With r²SCAN, we obtain for Ca8Te3SeCl8 (C2/m, No. 12) a mean bond length between the Cl site and its 4 nearest neighbours of 2.796 Å.